Computed values

## monoclinic Mn2Pd3Zn (P2/m, No. 10)
r²SCAN results
worst-axis resistivity scaling figure of merit ρ0 × λ: 43.0 ×10⁻¹⁶ Ω m²

## monoclinic La3PtNTe (P2_1/m, No. 11)
r2SCAN+rVV10 results
worst-axis resistivity scaling figure of merit ρ0 × λ: 219 ×10⁻¹⁶ Ω m²

## Sc2ZrAl6 (P6/mmm)
r²SCAN results
worst-axis resistivity scaling figure of merit ρ0 × λ: 34.0 ×10⁻¹⁶ Ω m²

## tetragonal YPd4Ge2 (P4_2/mnm, No. 136)
r²SCAN results
worst-axis resistivity scaling figure of merit ρ0 × λ: 19.5 ×10⁻¹⁶ Ω m²